- Ca₂Cu₆P₅ (space group Fmmm, No. 69), Cd_{Ca} center, 1 of 4 replaced: r²SCAN cell parameter a 5.678 Å, length of lattice vector b 5.691 Å, cell parameter along the c axis 24.17 Å, average nearest-neighbor distance at the 16-coordinate dopant site 3.029 Å, relative change in volume per atom 0.208 %
- Ga₄AlP₃Sb₂ (space group Cm, No. 8): DFT-LDA mh* (harmonic average over directions) 0.156 m₀
- MgAl2H8 (space group P-3m1): HSE calculated energy band gap 5.76 eV
- CdAsP (space group I2₁2₁2₁, No. 24): GGA-PBEsol P–neighbour distance averaged over the 4 closest atoms 2.459 Å
- WRuN (space group P4/nmm, No. 129), C_{N} center, 12.5% C-doped: GGA-PBE DOS near EF (about ±0.4 eV) 0.642 states/eV per atom
- ScAlN2 (space group P3m1): PET-OMat-S (machine-learned potential) volume per atom 12.6 A^3/atom
- 4H-SiC, C_{Si}× center (site 2 of 2), 32-site supercell, μ_C at the C-rich limit: PET-OMAD-S (machine-learned potential) defect formation energy 3.20 eV
- Ti₅NbN₆ (space group P-3m1, No. 164), C_{N} center (site 2 of 3), 4.17% C-doped: GGA-PBE DOS near EF (about ±0.4 eV) 0.427 states/eV per atom
- W₂SSe₂Te (space group P3m1, No. 156), Br_{Se} center (site 3 of 4), 8.33% Br-doped: rev-vdW-DF2 calculated HOMO-LUMO gap 0.000 eV
- Ti2HfCN2 (space group I4/mmm), B substituting for N, 1 in 10: GGA-PBEsol cell parameter a 3.111 Å, cell parameter along the c axis 12.97 Å, average nearest-neighbor distance at the 6-coordinate dopant site 2.196 Å, relative change in volume per atom 1.095 %
- α-PtO₂ (space group P6₃mc, No. 186), 2D form, 4 layers thick: HSE06@PBE (remark: doubtful) ionization energy 8.04 eV
- TaC, (001)-oriented slab, thickness ≈ 9 Å, Hf substituted for the outermost Ta: GGA-PBEsol mean nearest-neighbour distance 2.203 Å, height difference Δz between the highest and lowest atoms 6.768 Å, minimum distance d_min from a substitution site to any atom in the rest of the slab 2.187 Å
- wurtzite MgTe, In_{Mg} center, 1 of 18 replaced: GGA-PBE cell parameter a 4.630 Å, cell parameter along the c axis 7.527 Å, average nearest-neighbor distance at the 4-coordinate dopant site 3.007 Å, relative change in volume per atom 1.330 %
- Al₃InN₄ (space group P-43m, No. 215): r²SCAN volume per atom 11.6 A^3/atom
- Na₂CoSnO₄ (space group C2/m, No. 12), (010) slab, 7.9 Å thin film: GGA-PBE net spin moment 0.38 μB/atom
- ZnHg2S2Se (space group P1): GGA-PBEsol ΔHf -0.38 eV atom⁻¹